{"formula": "Si₀.₅Ge₀.₅(100) with Si–OH and Ge–H on every dimer, alternating between the two sides of the row", "case": "etch step (*GeH)(*Si)2Si(OH) + HF(g) + HF(g) → (*GeH)(*Si)SiF(OH) + *SiH + HF(g) (HF breaking the Si-Si back bond, with a second HF as the proton's relay), Si site, nearest neighbors before the step: O 1.66 Å, Si 2.35 Å, Si 2.36 Å, Ge 2.47 Å, bond broken: 2.35 Å, cell area: 1.22 nm²", "xc": "RPBE//r2SCAN+rVV10", "remark": "r2SCAN+rVV10 missed its lab check on barriers; one random arrangement of the alloy", "activation barrier relative to the adsorbed reactants [eV]": 1.59, "TS energy relative to isolated reactants [eV]": 0.90, "backward barrier from the surface-bound products [eV]": 1.14}
{"formula": "reaction Mo(CH3NCH2)(N(CH3)2)3* → Mo(N(CH3)2)3* + CH3NCH2* on Si-terminated Mo5Si3(110)", "xc": "optB88-vdW//rev-vdW-DF2", "remark": "the same calculation in rev-vdW-DF2 missed its lab check; further bonds break past the saddle", "activation energy from the adsorbed reactant [eV]": 1.17}
{"formula": "added hydrogen atom in amorphous Ta₇₅Si₂₅", "case": "one cell, deepest site, neighbors: Ta (1.96 Å), Ta (1.96 Å), Ta (2.03 Å), Ta (2.04 Å), ZPE excluded", "xc": "r²SCAN", "remark": "this method missed its lab check on diffusion barriers; a learned potential made the glass", "solution energy per atom at the most stable site relative to H₂ gas [eV]": -0.45}
{"formula": "copper", "sg": "No. 225", "case": "substitutional Mo-Mo pair on Cu sites, 108-site cell, d_pair = 2.37 Å, site-to-site distance 2.53 Å, 4 host neighbors in common", "xc": "PBEsol on rescaled r2SCAN geometries", "remark": "the same calculation in r2SCAN missed its lab check on indium's pairs in Cu and Ag; the interaction reaches far, so further shells and periodic images may matter", "binding energy of the complex (positive if association is favoured) [eV]": 1.091}
{"formula": "lone Ni ad-atom on Rh(110)", "xc": "transition-state theory on PBEsol", "remark": "the same calculation in r2SCAN+rVV10 missed its lab check on barriers", "rate constant k_hop(25 °C) per path, easiest direction [s⁻¹]": 1400, "rate constant k_hop(100 °C) per path, easiest direction [s⁻¹]": 100000, "rate constant k_hop(250 °C) per path, easiest direction [s⁻¹]": 1.2e+07, "rate constant k_hop(400 °C) per path, easiest direction [s⁻¹]": 1.8e+08}
{"formula": "Ni₂Al₃", "sg": "No. 164", "case": "chlorine trapped by the aluminum vacancy, lowest in energy of the symmetry-distinct Al sites", "xc": "r²SCAN", "remark": "not checked against measurements; the lowest interstitial has a host atom off its site, which may take a high barrier to reach; in the undisturbed crystal it would dissolve less, bind to vacancies much more strongly and perhaps move faster; includes the vacancy's move to another kind of site", "log10 of the vacancy-to-host-atom ratio at which half of the chlorine is trapped at 100 °C": -34.8, "log10 of the vacancy-to-host-atom ratio at which half of the chlorine is trapped at 400 °C": -19.5, "log10 of the vacancy-to-host-atom ratio at which half of the chlorine is trapped at 800 °C": -12.4}
{"formula": "amorphous InGaZnO₄ bearing OH, in a rearranged configuration", "case": "recoil ejection of OH from the surface, T = 0 K, supercell area 1.16 nm², one trajectory following a 5.342 eV outward normal recoil of the whole OH species, with its O atom 0.61 Å deeper than the topmost atom and 2 O–Zn bonds to the surface", "xc": "r2SCAN molecular dynamics", "remark": "a learned potential made the glass", "maximum atomic displacement in the slab as the OH clears the surface [Å]": 0.68}
{"formula": "Hf₀.₅Zr₀.₅O₂ in the monoclinic P21/c phase, Ta substituting on 12.5% of cation sites and N on 6.25% of anion sites", "case": "σ = 0, single SQS configuration, Hf₁₄Zr₁₄Ta₄O₆₀N₄", "xc": "HSE06 on r2SCAN+rVV10 geometries", "remark": "not checked against measurements", "highest occupied level relative to that of the polar Pca2_1 phase, aligned at the anions [eV]": -0.14, "conduction band minimum relative to that of the polar Pca21 phase (aligned at the anions) [eV]": -0.04}
{"formula": "α-quartz SiO2", "sg": "P3221", "case": "C on O's site next to F on O's site, net spin 1 μB at charge +2 and 0 μB at charge +1, in a metastable form at charge +1", "xc": "HISS", "remark": "one charge is never the lowest (negative U); a lower electronic state was found; the pair isn't bound at some charges", "configuration-coordinate difference ΔQ between the q = +2 and q = +1 equilibrium geometries [amu^½ Å]": 8.89, "maximum ionic displacement between the +2 and +1 charge states [Å]": 1.07}
{"formula": "AlI₃ adsorbed on (110)-oriented RhAl with Al/Rh termination after predeposition of 15.8 Rh atoms/nm²", "case": "1.01 nm² of surface per periodic cell", "xc": "rev-vdW-DF2", "remark": "the surface itself rearranges; a bond is so stretched that an adsorbate may be little more than its pieces; an adsorbed state may be short-lived; it may split as it lands; a ligand has nearly left the adsorbed molecule", "shortest adsorbate-to-substrate Al–Rh bond distance [Å]": 2.40, "shortest adsorbate-to-substrate I–Rh bond distance [Å]": 2.61, "longest Al–I bond in the adsorbed species [Å]": 3.13}
{"formula": "amorphous In-Ga-Zn-O (In:Ga:Zn = 1:2:1)", "case": "nearest metal to an H on metal at an O vacancy holding two H (charge 0)", "xc": "r2SCAN ΔSCF", "remark": "not checked against measurements; a learned potential made the glass; some sites include a lasting rearrangement of the glass", "site-averaged Ga 2p CLS (9 Ga sites, site BE minus mean Ga BE in the defect-free film) [eV]": -0.07, "minimum Ga 2p core-level shift (CLS) across 9 Ga sites, referenced to the mean Ga binding energy in the defect-free film [eV]": -0.39, "E_b(Ga 2p, highest of 9 Ga sites) − E_b(Ga 2p, defect-free film mean) [eV]": 0.25, "1-sigma scatter of the Ga 2p core-electron binding energy shift (ΔCEBE) across 9 sites where the atom concerned is gallium [eV]": 0.22, "average Ga 2p binding energy of the 5 sites bonded to 3 O and 1 H minus the average for Ga in the defect-free film [eV]": -0.02, "average Ga 2p binding energy of the 4 sites bonded to 4 O and 1 H minus the average for Ga in the defect-free film [eV]": -0.14}
{"formula": "amorphous ternary oxide containing indium and zinc in a mole ratio of 1 to 1", "case": "Zn atom (bonded to 4 O; 2.59 Å from the defect) at an O vacancy holding two H (charge 0; as two H on metals; the missing O was bonded to 3 In; nearest metals In at 1.9 Å, In at 2.3 Å, In at 2.4 Å, Zn at 3.2 Å and Zn at 3.3 Å)", "xc": "HSE06 on r2SCAN geometries", "remark": "such values missed their lab check; a learned potential made the glass; includes a lasting rearrangement of the glass", "C_Q(⁶⁷Zn) [MHz]": 15.0}